Crystal; Symmetry; Theory; Result
Cl1 Te4 W1; P-1; r2SCAN+rVV10; "3p-projected electron count per Cl site in the occupied bands 5.5; DOS-weighted average of E − E_VBM over occupied Cl 3p states -2.84 eV"
Al1 Y2 Zn3; Fmmm; DFT (r2SCAN); "4d-projected electron count per Y site in the occupied bands 2.5; mean energy of the filled yttrium 4d states measured from the Fermi level -1.90 eV; 3d-projected electron count per Zn site in the occupied bands 9.9; mean energy of the filled zinc 3d states measured from the Fermi level -7.27 eV; 3p-projected electron count per Al site in the occupied bands 3.0; mean energy of the filled aluminum 3p states measured from the Fermi level -2.07 eV"
Rh5 Sc2 Si3; Cmc2_1; DFT (r2SCAN); "3d-projected electron count per Sc site in the occupied bands 1.8; mean energy of the filled scandium 3d states measured from the Fermi level -2.55 eV; 4d-projected electron count per Rh site in the occupied bands 8.4; mean energy of the filled rhodium 4d states measured from the Fermi level -3.09 eV; 3p-projected electron count per Si site in the occupied bands 2.8; mean energy of the filled silicon 3p states measured from the Fermi level -4.16 eV"
F6 Hg3 Re1; C2/m; r2SCAN+rVV10; "5d-projected electron count per Hg site in the occupied bands 10; mean energy of the filled mercury 5d states measured from the Fermi level -7.05 eV; 5d-projected electron count per Re site in the occupied bands 4.0; mean energy of the filled rhenium 5d states measured from the Fermi level -5.31 eV; 2p-projected electron count per F site in the occupied bands 5.5; mean energy of the filled fluorine 2p states measured from the Fermi level -5.54 eV"